Computed values

[DD-r2SCAN] sapphire (aluminum(III) oxide), substitutional Rh on the Al site (RhAl), total magnetic moment 1 μB for q = +1 and 0 μB for q = 0: (+1/0) thermodynamic transition level above the valence band edge = 2.43 eV, (+1/0) thermodynamic transition level below the conduction band edge = 7.71 eV